hafnium telluride HfTe2 [P-3m1, no. 164], neutral hafnium vacancy (V_Hf), (0001)-oriented, in-plane biaxial strain of -2.4%, supercell size 27 atoms; rev-vdW-DF2; mean outward displacement of first-shell atoms from the defect site: -0.026 angstrom; largest displacement of a host atom: 0.045 angstrom